Computed values

r2SCAN meta-GGA predicts that Ga₃Pt₅ (Pmmm) has an enthalpy of formation of -0.52 eV atom⁻¹. r2SCAN meta-GGA predicts that BaFe₂N₄Sr₂ (Immm) has a net magnetic moment μ of 0.00 Bohr magnetons per atom.